First-principles data

- β-Si3N4 [P63/m], Mg on Si's site next to P on Si's site, charge -1, atom: N with 1 P at 1.57 Å, 1 Si at 1.70 Å and 1 Mg at 1.98 Å, 1.6 Å from the defect: r2SCAN ground-state Bader charge of N -2.22 e, shift in the QTAIM atomic charge of N from its value in the defect-free crystal 0.09 e
- CH3-functionalized α-cristobalite SiO2(101) with 4.9 Si–CH3 sites/nm², N atom (in N2O; bonded to N and O) of reacted N2O (turned into CH3N2O (with CH3 from the slab, on Si)), surface coverage 0.61 nm⁻²: r2SCAN on r2SCAN+rVV10 geometries (remark: other products may be lower) ground-state Bader charge of N 0.12 e
- wurtzite AlN [P63mc], Mg on Al's site next to interstitial H, charge 0, atom: N with 1 H at 1.03 Å, 3 Al at 1.95 to 1.96 Å and 1 Mg at 2.13 Å, 1.0 Å from the defect: r2SCAN ground-state Bader charge of N -2.09 e, shift in the QTAIM atomic charge of N from its value in the defect-free crystal 0.31 e
- Ga1 N1, pair made of a Ge substitutional on Ga and a P substitutional on N (GeGa–PN), charge +1, atom: N with 1 Ge at 1.88 Å and 3 Ga at 1.96 to 2.00 Å, 1.9 Å from the defect: r2SCAN ground-state Bader charge of N -1.60 e, shift in the QTAIM atomic charge of N from its value in the defect-free crystal 0.01 e